Calculated properties

amorphous Si3N4 with 4.3 NH2 and 4.3 NH per nm², reaction N-H* + AlCl3 → N-AlCl2* + HCl, 1.16 nm² cell, gas at 10 Pa
functional: transition-state theory on rev-vdW-DF2//r2SCAN+rVV10
remark: this method missed its lab check on sticking probabilities; its edge-sharing tetrahedra may be unusually reactive; one patch of a glass that a learned potential made; the slab has a lower form
Arrhenius Ea of the reaction from the adsorbed state at 250 °C: 1.01 eV
decadic logarithm of the rate coefficient in s⁻¹ for reaction out of the adsorbed state at 250 °C: 2.6
log10 of the fraction of impinging molecules that react at 250 °C: 0.0

methyl-terminated amorphous SiO₂ with residual OH (2.8 Si-CH₃ and 1.4 OH per nm²), a model of SiOCH, reaction O-H* + Ru(EtCp)2 → O-Ru(EtCp)* + EtCpH (Ru(EtCp)2 = bis(ethylcyclopentadienyl)ruthenium) at a full inhibitor layer of hexamethyldisilazane (bound by SiMe3(NHSiMe3) + H* → SiC3H9* + SiC3H11N; 0.7 per nm²), cell footprint 1.45 nm², gas pressure set to 10 Pa
functional: transition-state theory on optB88-vdW//r2SCAN+rVV10
remark: not checked against measurements; one patch of a glass that a learned potential made; the slab may have a lower form; with estimated vibrations
Arrhenius Ea of the reaction from the adsorbed state at 250 °C: 2.14 eV
decadic logarithm of the rate coefficient in s⁻¹ for reaction out of the adsorbed state at 250 °C: -7.4
log10 of the back-reaction rate constant in s⁻¹ at 250 °C: 6.9
Arrhenius desorption energy E_des of the gaseous product, T = 250 °C: 1.59 eV
common logarithm of k_des in s⁻¹ for the volatile product at 250 °C: 3.9
log10 of the fraction of impinging molecules that react at 250 °C: -20.4

amorphous Al2O3 with 7.2 OH per nm², reaction O-H* + AlMe2(OiPr) → O-AlMe(OiPr)* + CH4 (AlMe2(OiPr) = isopropoxodimethylaluminium) at a full inhibitor layer of aniline (bound by aniline + OH* → C6H6N* + H2O; 4.5 per nm²), less one molecule per cell,, 1.11 nm² cell, gas at 10 Pa
functional: transition-state theory on ωB97M-V//r2SCAN+rVV10
remark: not checked against measurements; an unconfirmed saddle; one patch of a glass that a learned potential made; other bonds change too; the slab has a lower form; with estimated vibrations
Arrhenius Ea of the reaction from the adsorbed state at 250 °C: 0.58 eV
decadic logarithm of the rate coefficient in s⁻¹ for reaction out of the adsorbed state at 250 °C: 6.9
log10 of the back-reaction rate constant in s⁻¹ at 250 °C: 1.4
log10 of the fraction of impinging molecules that react at 250 °C: -5.4

bare W(110) surface, reaction Mo(CO)6 → Mo(CO)5* + CO* at a full inhibitor layer of pyrrole (bound by pyrrole → C4H4N* + ½ H2; 4.7 per nm²), less one molecule per cell,, cell footprint 1.48 nm², gas pressure set to 10 Pa
functional: transition-state theory on r2SCAN+rVV10
remark: not checked against measurements; from a constrained structure, not a true saddle; with estimated vibrations
Arrhenius Ea of the reaction from the adsorbed state at 250 °C: 0.36 eV
log10(A / s⁻¹) for the reaction from the adsorbed state at 250 °C: 13.1
decadic logarithm of the rate coefficient in s⁻¹ for reaction out of the adsorbed state at 250 °C: 9.6
log10 of the back-reaction rate constant in s⁻¹ at 250 °C: 1.1
log10 of the site-normalised forward rate (s⁻¹) at 250 °C, reverse step neglected: 3.4